DFT results

According to r²SCAN+U, tetragonal Cu2SiO4 in No. 141 has a mass density of 5.07 g/cm3 and a formation energy with respect to competing phases of 52 meV atom⁻¹.
At the HSE06 level, hexagonal Sr10V6O25 in No. 174 shows a calculated bandgap energy of 3.55 eV.
According to HSE06+D3, BiAuS2 in Pnma has a formation energy from the elements of -0.19 eV atom⁻¹.
According to r2SCAN, the (10-17) facet of rhombohedral CaGa2Sb2 in No. 166 has a surface energy σ of 0.56 J m-2.
According to r2SCAN, monoclinic In14Hf7Zr13N30 in No. 6 has an atomic volume of 15.3 Å³/atom.
At the r2SCAN level, Ti2RuSi in Fm-3m shows a calculated bandgap energy of 0.00 eV.
According to r2SCAN, K3SiPo3 in C2/c has a r2SCAN electronic dielectric constant of 5.73.
According to r²SCAN+rVV10, tetragonal Al2SnS4 in No. 85 has a magnetization M of 0.00 μB per atom.
According to the study of adsorption in HSE06+D4 (starting from r²SCAN+rVV10's structures), the (110) surface of K8FeSb7S16 in C2 (slab: large) (remark: on one of two sides that nearly tie) has a HSE06+D4 adsorption energy of hydrogen of -0.31 eV.
According to r2SCAN, CaGe2 in P-3m1 has an average energy of a set of vacancies of 0.71 eV.
According to r2SCAN, monoclinic Lu4Al2C5 in No. 10 has a mass density of 8.60 g/cm3, a formation energy with respect to competing phases of 21 meV atom⁻¹, a cohesive energy of 6.19 eV atom⁻¹ and a DOS at the Fermi level of 0.12 per eV per atom.
According to r²SCAN+U+rVV10, Mn(H2PO3)(H2PO2) in Cc has a formation energy from the elements of -1.52 eV atom⁻¹.
At the r2SCAN level, the (20-23) surface of TaMo3N6 in P63/mcm shows a surface energy σ of 2.20 J m-2.
At the r2SCAN level, LaV2CP2 in P4/mmm shows an atomic volume of 14.8 Å³/atom.
At the vdW-DF3-opt2 level, hexagonal B2S3 in No. 188 shows a barrier height for layer gliding of 0.22 meV Å⁻² and a barrier height for layer gliding (at the higher-barrier gap where there are two) of 0.22 meV Å⁻².
According to r2SCAN, trigonal Al4N5H3 in No. 143 has a formation energy from the elements of -1.17 eV atom⁻¹.